Computed values

Q: What does r²SCAN give for Fe3Hf2Ir (P63/mmc)?
A: The total magnetic moment per atom is 0.00 μB per atom.